{"formula": "α-cristobalite SiO₂(101) with a single-silanol density of 4.9 nm⁻²", "case": "band of the scissor of NH2 bonded to Hf (one mode per cell) at the reacting site after the step O-HfI3* + NH3 → O-HfI2(NH2)* + HI (earlier: HfI4 binds at O-H and loses I as HI), 1.6 nm² surface cell", "xc": "DFT (PBEsol)", "remark": "such values missed their lab check in r2SCAN+rVV10; another conformer than in r2SCAN+rVV10; the product may have lower forms", "harmonic wavenumber [cm-1]": 1458}
{"formula": "amorphous Si₃N₄ with 4.3 NH₂/nm² and 4.3 NH/nm²", "case": "band of the symmetric Si-C stretch of CH3 bonded to Si (one mode per cell) at the reacting site after the step N-H* + SiMe3(NMe2) → N-SiMe3* + HNMe2, 1.2 nm² surface cell", "xc": "r²SCAN+rVV10", "remark": "such values missed their lab check in r2SCAN+rVV10; one small patch, and a learned potential made the glass; the product may have lower forms; less sure, as it couples to atoms that were held", "harmonic wavenumber [cm-1]": 642, "harmonic wavenumber with D in place of H [cm-1]": 572}
{"formula": "zinc-blende SiGe", "sg": "#216", "case": "Oᵢ-Oᵢ associate, an ordered alloy, charge 0, Cs symmetry, local vibrational mode: the 4th highest of 7, mainly a stretch of Ge-O", "xc": "DFT (r2SCAN)", "harmonic wavenumber [cm-1]": 529, "harmonic wavenumber (¹⁸O in place of ¹⁶O at both of the defect's O) [cm-1]": 514}
{"formula": "hydroxylated m-HfO₂(1̄11) with 2.3 terminal and 2.3 bridging OH groups per nm²", "case": "band of the Hf-O stretch of OH bonded to two Hf (the lower in wavenumber of 2 such; one mode per cell) at the reacting site before the step O-HfCl3* + H2O → O-HfCl2(OH)* + HCl (earlier: HfCl4 binds at O-H and loses Cl as HCl), 1.3 nm² surface cell", "xc": "DFT (PBEsol)", "remark": "such values missed their lab check in r2SCAN+rVV10; less sure, as it couples to atoms that were held", "harmonic wavenumber [cm-1]": 425}